- short-circuited capacitor of tetragonal P4mm KNbO3(001) with Ni-terminated NiAl(001) electrodes, 16 cation planes thick, ending in NbO2 below and KO above, CsCl-type NiAl strained to fit the film, abrupt single-domain model, polarized toward the top interface, planes counted from the interface that the polarization points away from: r2SCAN+rVV10 (remark: not checked against measurements) g(EF) for cation layer 13 0.029 per eV per cation, g(EF) for cation layer 14 0.0014 per eV per cation, g(EF) for cation layer 15 0.18 per eV per cation, g(EF) for cation layer 16 0.027 per eV per cation